Simulation summary

Calculations on the (10-10) surface of SrPt3Al2 (P6/mmm) (ending in SrPt over Al and, on the other side, ending in Al over 2 Pt) with r2SCAN yield a mean surface energy of 1.51 J/m² and a mean tensile surface stress averaged over directions of 1.7 N/m.
Calculations on rhombohedral tungsten disulfide(0001) (outermost layer S, subsurface W) with r2SCAN+rVV10 yield a mean surface energy of 0.19 J/m², a cleavage energy of 23.6 meV/Å² and a mean tensile surface stress averaged over directions of 0.1 N/m.